2H-tin disulfide in No. 164, +2.4% [0001]/[11-20] shear strain by HSE06+D3(BJ) -> theoretical minimum direct band gap 2.765 eV [experiment: unstrained SnS2 (CdI2 type (C6), P-3m1): smallest direct gap = 2.88 eV (direct transition, optical absorption)]